r2SCAN+rVV10//rev-vdW-DF2 predicts that the elementary step MoOF* + * → MoF* + O* on Mo(321) (remark: this method puts whole depositions too far uphill) has a ΔEr (each adsorbed species calculated separately) of -0.07 eV. optB88-vdW//r2SCAN+rVV10 gives the reaction PhCOOH → C7H5O2* + H* (by C-H scission; PhCOOH = benzoic acid) on bare ruthenium(0001) (1.01 nm² supercell) (remark: not checked against measurements) a ΔE, separated reactants → adsorbed products of -2.20 eV.